compound & space group & method & remark & mixing energy relative to Mg$_2$RuGa$_3$ and Mg$_2$RuIn$_3$ in the R-3m structure [meV per atom] \\
\hline
Ga$_2$InRuMg$_2$ & C2/m & HISS & doubtful: the cell and its end members may not have kept one structure & 21.08 \\